Computed values

low-density amorphous InGaZnO4 (5.53 g/cm³) with one O atom replaced by F (in place of an O atom that was bonded to Zn at 1.84 and 1.87 Å and In at 2.11 Å, Fermi level at the bottom of the conduction band, with 1/2 F2 and 1/2 O2 as references) was studied in DD-PBE0 (remark: a learned potential made the glass; not checked against measurements; one site in one model; may include the glass's own relaxation; includes a lasting rearrangement of the glass), where its charged-state formation energy (q = +1) equals -0.83 eV.